We ran optB88-vdW//r2SCAN+rVV10 on the reaction N-H* + Mo(C6H6)2 → N-Mo(C6H6)(C6H6·H)* on a-Si3N4 with 4.3 NH2/nm² and 4.3 NH/nm² (supercell area of 1.16 nm²) (remark: r2SCAN+rVV10 missed its lab check on barriers; a lower path may exist; an approximate top, which may be no true saddle; its edge-sharing tetrahedra may be unusually reactive; one patch of a glass that a learned potential made; the slab has a lower form) and found that its activation barrier (from the adsorbed state) is 1.77 eV.
We ran HSE06 hybrid DFT on a Mg_Sn center in rutile stannic oxide [P4_2/mnm, no. 136] (most stable geometry for each charge state) (remark: not checked against measurements) and found that its transition level above valence band (0/-1) is 0.94 eV, its pressure coefficient of the transition level's height above the valence band (0/-1) is -3 meV/GPa and its pressure coefficient of the transition level's depth below the conduction band (0/-1) is 58 meV/GPa.
We ran PBE0-D3(BJ) on r2SCAN+rVV10 geometries on the reaction Si-H + H2S → Si-SH + H2 of one molecule with one Si-H bond in hydrogenated amorphous silicon nitride (a-SiN:H, 20 at.% H, Si44N62H26 supercell) (at the bond with the most stable TS found) (remark: barely checked against measurements; the glass is a bond-switching model; probably about 0.2 eV too low, to judge by coupled cluster on molecules) and found that its activation barrier (from the molecule's lowest state beside the bond) is 1.82 eV.
When gaseous RuI (name: ruthenium monoiodide) is calculated with r2SCAN-D4//ωB97X-D3(BJ) (remark: not checked against measurements; not a one-electron transition, so may not be a spectrum's first strong band; probably a little low, as the bonds to iodine come out too short), the anion vertical detachment energy is 1.72 eV.
We ran r2SCAN meta-GGA on the (111) intrinsic stacking fault in InP (indium(III) phosphide) [F-43m, no. 216] (free-hole density of 2×10²⁰ /cm³) (remark: not checked against measurements) and found that its fault energy is 19.9 mJ/m².
We ran r2SCAN meta-GGA on a Ga atom (neighbours O at 1.83, 1.84 and 1.97 Å; nearest metal Zn at 2.70 Å; 1.96 Å from the defect) with the most spin in its sphere at an O vacancy (charge +1; the missing O was bonded to 3 Ga; nearest metals Ga at 1.5 Å, Ga at 2.0 Å, Ga at 2.9 Å, Zn at 3.4 Å and Ga at 3.5 Å) in amorphous gallium-zinc oxide (2:1 Ga:Zn) (remark: a learned potential made the glass; this form is never the stable one in HSE06) and found that its net s spin on the atom (in its PAW sphere) is 0.057 electrons, its net p spin on the atom (in its PAW sphere) is 0.089 electrons and its net d spin on the atom (in its PAW sphere) is 0.012 electrons.
We ran PBE0-D3(BJ) on the gas-phase reaction WOF4 → WOF3 + F and found that its bond dissociation enthalpy at 298 K is 526.1 kJ/mol and its reaction entropy at 298 K and 1 bar is 166 J/(mol K).
When a Sb_Si center in alpha-quartz silicon dioxide [P3_221, no. 154] (net magnetization 0 μB (q = +1), 1 μB (q = 0)) is calculated with DD-r2SCAN (remark: one vibration describes it poorly; such barriers missed their lab check, and real ones can be far lower), the classical capture barrier from the configuration-coordinate curves (hole capture at charge 0) is 1.91 eV and the Marcus capture barrier (hole capture at charge 0) is 1.19 eV.
We ran HSE06 on r2SCAN geometries on a Zn atom (bonded to 4 O; 3.22 Å from the defect) at an O vacancy (charge +2; the missing O was bonded to 4 Zn; nearest metals Zn at 1.9 Å, Zn at 2.0 Å, Zn at 2.1 Å, Zn at 2.5 Å and Zn at 2.9 Å) in amorphous indium-zinc oxide (1:5 In:Zn) (remark: such values missed their lab check; a learned potential made the glass) and found that its quadrupole coupling C_Q of ⁶⁷Zn is -17.0 MHz.
When gaseous WBr is calculated with ωB97M-V//PBE0-D3(BJ), the energy of the broken-symmetry quartet relative to the sextet is 61.4 kJ/mol.
We ran transition-state theory on r2SCAN+rVV10 on the reaction C2H5O* → C2H4 + OH* at a full inhibitor layer of ethanol (bound by EtOH → C2H5O* + ½ H2; 6.7 per nm²) on W (110), bare (supercell area of 1.48 nm²) (remark: this method missed its lab check on layers' densities and losses; with estimated vibrations) and found that its log10 of the prefactor of the forward reaction in s⁻¹ (250 °C) is 13.6 and its log10 of the rate constant of the forward reaction in s⁻¹ (250 °C) is 3.9.
When the reaction Hf* + 4 F* + 2 Hhfac(g) → Hf vacancy + HfF2(hfac)2(g) + 2 HF(g) at a top Hf atom (originally bonded to 6 F) on glassy HfOF2 (cell area 1.39 nm²) is calculated with RPBE//r2SCAN+rVV10 (remark: r2SCAN+rVV10 missed its lab check on which materials etch; one site of one small amorphous model), the overall reaction energy per atom removed is 1.09 eV.
When an O atom (bonded to 1 In and 2 Ga; 2.70 Å from the defect) at an O vacancy holding one H (charge -1; as H on metal; the missing O was bonded to 2 In and 1 Ga; nearest metals In at 1.8 Å, Ga at 2.1 Å, In at 2.4 Å, In at 3.5 Å and Ga at 3.5 Å) in a-InGaZnO4 obtained at a quenching rate of 270 K ps⁻¹ is calculated with LAK on r2SCAN geometries (remark: such values missed their lab check; a learned potential made the glass; it may ionize in a larger cell; metals trap two of the electrons, and in HSE06 such forms are almost never as stable as charge +1), the quadrupole coupling C_Q of ¹⁷O is 5.88 MHz.
We ran PBE0-D3(BJ)//ωB97X-D3(BJ) on the gas-phase dissociative electron attachment e⁻ + dmap → (CH3)2NCH2C(O)CH3 + H⁻ (parent molecule: 1-dimethylamino-2-propoxyl radical) (remark: not checked against measurements) and found that its thermochemical threshold energy at 0 K is 0.18 eV.
We ran r2SCAN meta-GGA on a Zn atom (bonded to 5 O; 3.93 Å from the defect) at interstitial H (charge -1; as H on metal; nearest metals Ga at 1.6 Å, Ga at 2.4 Å, Ga at 2.9 Å, Ga at 3.0 Å and Zn at 3.1 Å) in amorphous gallium-zinc oxide (5:1 Ga:Zn) (remark: such values missed their lab check; a learned potential made the glass; usually not the lowest form at this charge) and found that its quadrupole coupling C_Q of ⁶⁷Zn is 9.4 MHz and its field-gradient asymmetry η is 0.87.
When a Ti_Ga center in wurtzite gallium(III) nitride (defects of charge +1 at 1×10²⁰ cm⁻³, no scattering by free electrons or holes, mean over crystal directions) is calculated with r2SCAN + T-matrix and Boltzmann transport (remark: this method missed its lab check on dopants that give free carriers), the lattice thermal conductivity at 300 K (with only the defect's mass change) is 204 W/(m K).
When an isolated pair of neutral Na and Sr atoms (lowest electronic state found, spin-unrestricted) is calculated with scalar-relativistic r2SCAN, the expectation value of S² (0.2 Å apart) is 0.75, the expectation value of S² (0.25 Å apart) is 0.75, the expectation value of S² (0.3 Å apart) is 0.75, the expectation value of S² (0.35 Å apart) is 0.75, the expectation value of S² (0.4 Å apart) is 0.75 and the expectation value of S² (0.45 Å apart) is 0.75.
When the reaction SiCl2I2* → SiCl2I* + I* on Mo/Si-terminated tetragonal MoSi2(110) is calculated with rev-vdW-DF2 (remark: not checked against measurements), the reaction energy (each species adsorbed separately) is -0.60 eV.
We ran RPBE//r2SCAN+rVV10 on the reaction 1/2 F2(g) → F(surface) on germanium (100) surface, initially bare with p(2×2) buckled dimers, with 7.8 × 10¹⁴ F atoms/cm² adsorbed (cell area 1.28 nm²) (remark: r2SCAN+rVV10 missed its lab check on metals; a rebuilt layer, which a real surface needn't reach) and found that its mean reaction energy (from zero up to this coverage) is -3.20 eV and its mean reaction energy (from 6.2 per nm² up to this coverage) is -2.87 eV.
When a Cr_i center in ordered Hf0.5Zr0.5O2 [Pc, no. 7] (ordered alloy, lowest-energy configuration along the migration path) is calculated with HSE06 hybrid DFT (remark: a rival form or path lies close; not checked against measurements), the relaxation volume (charge +3, Fermi level at the valence band top) is 20.4 Å³ and the relaxation volume (charge +3, Fermi level at the conduction band bottom) is 25.6 Å³.
We ran PBE0-D3(BJ)//ωB97X-D3(BJ) on gaseous C2H5F (name: fluoroethane) and found that its vertical ionization energy is 12.06 eV and its adiabatic ionization energy is 11.26 eV.
When NaCl-type Al0.67Sc0.33N with magnesium substituting for 6.25% of the cations and charge-balancing vacancies at 2.08% of the nitrogen positions (fully relaxed Al29Sc16Mg3N47 supercell, one special quasi-random structure) is calculated with r2SCAN+rVV10, the mean Bader charge of Al is 2.52 e, the mean Bader charge of Sc is 1.89 e, the mean Bader charge of Mg is 1.71 e and the mean Bader charge of N is -2.30 e.
We ran DFT (PBEsol) on the fcc Ir(111) / C49 ZrSi2(001) junction (listed from the bottom up, matched at 17:4 surface cells, strained by up to 1.6%, each crystal's close-packed rows turned from the last one's by 11°) (remark: the same calculation in r2SCAN missed its lab check; an idealized interface) and found that its work of adhesion (between the lower Ir and the upper ZrSi2) is 3.90 J/m².
When the reaction Mo((CH3)3CN)2(HN(CH3)2)(NH2)* → Mo((CH3)3CN)2(NH2)* + HN(CH3)2* on Mo/N-terminated β-Mo2N(001) is calculated with r2SCAN+rVV10//rev-vdW-DF2 (remark: the same calculation in rev-vdW-DF2 missed its lab check; the program warned about an electronic state; the barrier may be too low, as DFT didn't follow the whole path), the activation barrier from the adsorbed reactant is 0.26 eV.
We ran DD-PBE0 on F at an interstitial site in amorphous In-Zn oxide (In:Zn = 5:1 at. ratio) (fluoride site in the -1 state, F–cation distances 1.94 Å (Zn) and 2.15 Å (In), E_F at the CB edge, ref. ½F2) (remark: a learned potential made the glass; not checked against measurements; one site in one model) and found that its formation energy (charge -1) is -3.08 eV.
We ran r2SCAN+rVV10 on the reaction triazole → C2H3N3* (with its ring open; triazole = 1,2,4-triazole) on Mo (110), bare (supercell area of 1.12 nm²) (remark: not checked against measurements) and found that its reaction energy (from the separated reactants to the adsorbed products, with the surface annealed) is -4.49 eV.
When the C_i-N_i complex in 4H-silicon carbide (4H polytype, charge -1, C1 symmetry, local vibrational mode: the 4th highest of 7) is calculated with r2SCAN meta-GGA (remark: may lie within the host's longitudinal optical band), the harmonic wavenumber is 998 cm-1, the harmonic wavenumber (¹³C in place of ¹²C at the defect's C) is 993 cm-1 and the harmonic wavenumber (¹³C in place of ¹²C at a nearby C) is 986 cm-1.
When the polar dissociation of an isolated CrO2(OH) molecule to CrO2⁺ and OH⁻ by electron impact is calculated with B2GP-PLYP-D3(BJ)//ωB97X-D3(BJ) (remark: not checked against measurements; the double hybrid and the other functionals disagree; spin-contaminated), the thermochemical threshold energy at 0 K is 9.63 eV.
When the reaction CH3N(C)CH2CN(CH)CH3* → CH3N(C)CH2C* + CH3NCH* on Ni(111) is calculated with harmonic transition-state theory on r2SCAN+rVV10//rev-vdW-DF2 (remark: the same calculation in rev-vdW-DF2 missed its lab check on barriers), the log10 of the forward rate constant in s⁻¹ (200 °C) is 6.6, the log10 of the forward rate constant in s⁻¹ (300 °C) is 7.7, the log10 of the forward rate constant in s⁻¹ (400 °C) is 8.5 and the log10 of the backward rate constant in s⁻¹ (300 °C, per site at unit coverages) is 1.1.
When the second intermediate in Si–Ge bond cleavage of Si(GeH3)F2-GeH3 (SiGe cluster model) by HF in water (3 further explicit waters, etchant at 1 mol/L, associative path; at this point: with the bond broken and a new group on the center) is calculated with B3LYP-D4/C-PCM, the Si-Ge distance (bond to the leaving group) is 4.826 Å.
We ran transition-state theory on r2SCAN+rVV10 on the reaction Si-H + NH3 → Si-NH2 + H2 of one molecule with one Si-H bond in hydrogenated amorphous silicon carbonitride (a-SiCN:H, 39 at.% H, Si36N22C28H54 cell) (at one Si–H bond of length 1.49 Å chosen for a low saddle-point energy, with nearest neighbours 1 H, 1 N and 2 C for the attacked atom and 1 Si for the leaving atom) (remark: not checked against measurements; the glass is a bond-switching model; the highest of 2 saddles; no tunnelling or back reaction) and found that its log10 of the prefactor in s⁻¹ (including the zero-point term, 900 °C) is 11.9.
When a Sn atom (bonded to 2 O and 2 N) of gaseous bis(1-dimethylamino-2-methyl-2-propoxo)tin (Sn(dmamp)2) (isolated molecular species) is calculated with RPBE ΔSCF on r2SCAN+rVV10 geometries (remark: its calibration, in a metal, may not carry over), the core-level Sn 3d5/2 binding energy (from the vacuum level, calibrated to one measured line) is 490.51 eV.